DFT-r2SCAN gives Co₄MoTi₅ in P4/mmm ((110) biaxial strain, ε = -0.75%) a lowest optical phonon at the zone centre (negative if imaginary) of 60.15 cm⁻¹.
rVV10 gives MoO₃-II (-1.5% [001] uniaxial strain) a lowest optical phonon at the zone centre (negative if imaginary) of 94.96 cm⁻¹.
DFT-r2SCAN predicts that Ba₃Cl₂IP₃Sr₃ in Cm ((001) biaxial strain, ε = -1.2%) has a lowest optical phonon at the zone centre (negative if imaginary) of 60.17 cm⁻¹.
DFT-PBEsol predicts that N₃VZr₂ in Amm2 has a lowest optical phonon at the zone centre (negative if imaginary) of 131.6 cm⁻¹, an electron-phonon coupling constant λ of 0.600 and an electrons' mean free path at 300 K of 2.863 nm.
DFT-PBEsol gives ordered Ga₀.₇₅Al₀.₂₅P₀.₂₅As₀.₇₅ in Amm2 (+1.5% biaxial strain parallel to (001), zero out-of-plane strain) a lowest optical phonon at the zone centre (negative if imaginary) of 61.89 cm⁻¹.
PET-OMAD-S (machine-learned potential) gives Cr3Si-type GeV₃ (-1.5% [001] uniaxial strain, lateral dimensions fixed) a lowest optical phonon at the zone centre (negative if imaginary) of 139.3 cm⁻¹.
DFT-r2SCAN predicts that HfZr2C3 in P3m1 (-1.6% biaxial strain in the (0001) plane) has a lowest optical phonon at the zone centre (negative if imaginary) of 66.51 cm⁻¹.
DFT-r2SCAN gives GeIn₂O₆Zn in R3 a lowest optical phonon at the zone centre (negative if imaginary) of 108.2 cm⁻¹, a mean electronic relative permittivity of 4.299, a long-wavelength refractive index (mean over directions) of 2.074 and a birefringence (extraordinary less ordinary index) of -0.054.